DFT results

| Compound | Space group | Theory | Volume [Å³/atom] |
|---|---|---|---|
| CaSc2Pd2 | P4/mbm | r2SCAN | 21 |